DFT results

FeCr2O7 (space group C2, monoclinic) (element: Li) was studied in PBE+U, where its average binding energy of interstitial Li equals 3.49 eV per atom, its average lithium insertion voltage equals 3.49 V and its volumetric swelling on lithium uptake equals -4.6 %.

CoCrVO7 (space group P-1) (element: Li) was studied in r²SCAN+U, where its average binding energy of interstitial Li equals 4.24 eV per atom, its average lithium insertion voltage equals 4.24 V, its volumetric swelling on lithium uptake equals 11.5 %, its number of Li atoms inserted per formula unit equals 1 and its E_hull of the Li-filled phase (that phase excluded from the hull) equals 20 meV atom⁻¹.

Within r²SCAN+U, Mn2FeNbO6 (space group R3) (element: Li) is found to have an average binding energy of interstitial Li of 1.66 eV per atom, an average lithium insertion voltage of 1.66 V, a volumetric swelling on lithium uptake of 5.1 %, a number of Li atoms inserted per formula unit of 1 and an E_hull of the Li-filled phase (that phase excluded from the hull) of 34 meV atom⁻¹.

Within r²SCAN+U, CoF4 (space group P21/c, monoclinic) (element: Li) is found to have an average binding energy of interstitial Li of 6.63 eV per atom, an average lithium insertion voltage of 6.63 V, a volumetric swelling on lithium uptake of 2.6 %, a number of Li atoms inserted per formula unit of 0.5 and an E_hull of the Li-filled phase (that phase excluded from the hull) of 25 meV atom⁻¹.

CrAs2O7 (space group P21, monoclinic) (element: Li) was studied in r²SCANh, where its mean binding energy of Li in the voids equals 4.92 eV per atom, its mean voltage on filling with Li equals 4.92 V, its swelling on filling with Li equals 2.3 %, its theoretical band gap once filled with Li equals 4.20 eV and its mean voltage of filling it with Li equals 4.92 V.

Within r2SCAN, CuSeO4 (space group Cmcm, orthorhombic) is found to have an average binding energy of interstitial Li of 3.03 eV per atom, a volumetric swelling on lithium uptake of 31.9 %, an average lithium insertion voltage of 3.03 V, a number of Li atoms inserted per formula unit of 1 and an E_hull of the Li-filled phase (that phase excluded from the hull) of 166 meV atom⁻¹.

GdVWO6 (space group P312, trigonal) (element: Li) was studied in r2SCAN, where its average binding energy of interstitial Li equals 1.25 eV per atom, its average lithium insertion voltage equals 1.25 V, its volumetric swelling on lithium uptake equals 5.5 %, its number of Li atoms inserted per formula unit equals 1 and its E_hull of the Li-filled phase (that phase excluded from the hull) equals 121 meV atom⁻¹.

Within r²SCAN+rVV10, V2O5 (space group C2/m, monoclinic) (element: Li) is found to have an average binding energy of interstitial Li of 3.76 eV per atom, an average lithium insertion voltage of 3.76 V, a volumetric swelling on lithium uptake of 2.8 %, a number of Li atoms inserted per formula unit of 0.5 and an E_hull of the Li-filled phase (that phase excluded from the hull) of 25 meV atom⁻¹.

MgFeF6 (space group P42nm, tetragonal) (element: Li) was studied in r2SCAN, where its average binding energy of interstitial Li equals 6.19 eV per atom, its average lithium insertion voltage equals 6.19 V, its volumetric swelling on lithium uptake equals -0.4 %, its number of Li atoms inserted per formula unit equals 1 and its E_hull of the Li-filled phase (that phase excluded from the hull) equals -7 meV atom⁻¹.

Co2AsO6 (space group C2/m, monoclinic) (element: Li) was studied in r2SCAN, where its average binding energy of interstitial Li equals 4.48 eV per atom, its average lithium insertion voltage equals 4.48 V, its volumetric swelling on lithium uptake equals 5.1 %, its number of Li atoms inserted per formula unit equals 1 and its E_hull of the Li-filled phase (that phase excluded from the hull) equals 21 meV atom⁻¹.